Calculated properties

Calculations on H2O2-mediated Ge–O bond scission in the GeO2 model cluster Ge(OGeH3)(OH)2-OGeH3 in water without cleavage of the etchant's O–O bond (3 further explicit waters, etchant at 1 mol/L, associative path) with PBE0-D3(BJ)/SMD//B3LYP-D4 (remark: this method missed its lab check) yield a relative Gibbs energy of TS1 (Ge-O bond forming and H transfer, 25 °C, separated reactants taken as zero) of 55.1 kJ/mol, a relative free energy ΔG of the adduct IM1 at 25 °C (separated reactants taken as zero) of 47.9 kJ/mol, a G_rel of the 2nd TS (H transfer, 25 °C, reference: reactants at infinite separation) of 53.4 kJ/mol and a Gibbs free energy change from the isolated reactants to transition state 3 (germanium–oxygen bond scission) at 25 °C of 51.0 kJ/mol.